First-principles data

Formula, Space group, Case, Functional, Remark, Result
OH-terminated amorphous HfO2 (6.7 OH nm⁻²), -, "reaction O-H* + HfCp2Me2 → O-Hf(C5H5)2Me* + CH4 (HfCp2Me2 = bis(cyclopentadienyl)dimethylhafnium) at a full inhibitor layer of trimethoxy(propyl)silane (bound by Si(nPr)(OMe)3 + H* → SiC5H13O2* + CH4O; 2.5 per nm²), less one molecule per cell,, at a gas pressure of 10 Pa, in a 1.19 nm² simulation cell", transition-state theory on HSE06-D3(BJ)//r²SCAN+rVV10, not checked against measurements; one patch of a glass that a learned potential made; with estimated vibrations, "log10 of the net rate per site in s⁻¹, ignoring competing reactions (150 °C) -7.3; log10 of the net rate per site in s⁻¹, ignoring competing reactions (250 °C) -6.4; log10 of the net rate per site in s⁻¹, ignoring competing reactions (350 °C) -5.7"
MgO, Fm-3m, "interstitial O, charge -1, spin 1/2, about D3d symmetry, nucleus: Mg with 6 O at 1.85 to 2.25 Å, 1.85 Å from the atom with the most spin, mean of 6 alike", r²SCAN on HSE06 geometries, this charge is never the stable one, quadrupole coupling eQVzz/h of ²⁵Mg -19.0 MHz; net spin on the atom (in its Voronoi cell) -0.003 electrons